orthorhombic MoNa3O4 (#31) by r2SCAN+U => calculated Kane energy EP of the lowest direct interband transition 0.01 eV, calculated energy of the absorption threshold above the fundamental gap 0.22 eV, birefringence value (Δn) at λ = 589 nm 0.016, real part of the complex refractive index at 589 nm 1.86
monoclinic SSe2Zr2 (#12) by r2SCAN+rVV10 => crystal density 5.64 g/cm³, formation energy ΔEcp relative to the most competing phases 17 meV per atom, atomisation energy per atom 5.78 eV/atom, D(EF) 0.49 per eV per atom